amorphous HfO2 with 6.7 OH/nm², reaction [C4H9S]* + InMe3 → Me* + [C4H9S]InMe2 (InMe3 = trimethylindium) at a full inhibitor layer of butanethiol (bound by BuSH + OH* → C4H9S* + H2O; 3.3 per nm²), surface cell area 1.19 nm², p = 10 Pa by transition-state theory on ωB97M-V//r2SCAN+rVV10 (remark: not checked against measurements; from a constrained structure, not a true saddle; one patch of a glass that a learned potential made; the products lie above the transition state; with estimated vibrations) → log10 of the forward rate constant from the adsorbed state (s⁻¹) at 250 °C 5.7
amorphous SiO2 with 4.1 OH/nm², MoO2Cl2 adsorbed on a full inhibitor layer of (dimethylamino)dimethyl(3,3,3-trifluoropropyl)silane (bound by SiMe2(C2H4CF3)(NMe2) + H* → SiC5H10F3* + C2H7N; 2.1 per nm²), less one molecule per cell,, surface cell area 1.45 nm², p = 10 Pa by transition-state theory on ωB97M-V//r2SCAN+rVV10 (remark: not checked against measurements; one patch of a glass that a learned potential made; the slab has a lower form; with estimated vibrations) → lg θeq for molecular adsorption at 400 °C, with no reactions considered -8.8
pristine TiN(100), MoCl5 adsorbed on a full inhibitor layer of 1,3-diisopropylimidazol-2-ylidene (bound by IiPr → C9H15N2* + ½ H2; 1.7 per nm²), less one molecule per cell,, 1.78 nm² supercell by r2SCAN+rVV10 (remark: not checked against measurements; its electronic state is in doubt) → molecular ΔE_ads (negative for binding) -6.72 eV
pristine W(110), bis(cyclopentadienyl)dimethylhafnium adsorbed on a full inhibitor layer of butanethiol (bound by BuSH → C4H9S* + ½ H2; 6.1 per nm²), less one molecule per cell,, surface cell area 1.48 nm², p = 10 Pa by transition-state theory on optB88-vdW//r2SCAN+rVV10 (remark: not checked against measurements; the reference layer relaxed to a lower form; with estimated vibrations) → lg θeq for molecular adsorption at 250 °C, with no reactions considered -7.3
bare Ru(0001), reaction Ru(tmm)(CO)3 → Ru(tmm)(CO)2* + CO* (Ru(tmm)(CO)3 = tricarbonyl(trimethylenemethane)ruthenium) at a full inhibitor layer of 1,2-ethanedithiol (bound by ethanedithiol → C2H5S2* + ½ H2; 3.2 per nm²), less one molecule per cell,, 1.57 nm² cell, gas at 10 Pa by transition-state theory on r2SCAN+rVV10 (remark: not checked against measurements; an unconfirmed saddle; other bonds change too; with estimated vibrations) → activation energy for reaction out of the adsorbed state from the Arrhenius equation at 250 °C 1.38 eV, lg(A/s⁻¹) for the forward reaction of the adsorbed reactant, T = 250 °C 13.1, log10 of the forward rate constant from the adsorbed state (s⁻¹) at 250 °C -0.2, lg(k_rev/s⁻¹), T = 250 °C 4.4, log10 of the site-normalized forward reaction rate in s⁻¹ at 250 °C, treating the reaction as irreversible -0.2
Cu(100) carrying one Cl per two surface atoms in fourfold hollows, c(2×2) ordered, reaction Cl* + MoO2Cl2 → MoO2Cl3* (bound by one of its O in the place of that Cl), surface cell area 1.01 nm², p = 10 Pa by transition-state theory on r2SCAN+rVV10 (remark: this method missed its lab check on sticking probabilities; a higher saddle may lie on the way; the saddle may be that of another motion; with estimated vibrations) → lg(A/s⁻¹) for the forward reaction of the adsorbed reactant, T = 250 °C 11.5, log10 of the forward rate constant from the adsorbed state (s⁻¹) at 250 °C 3.8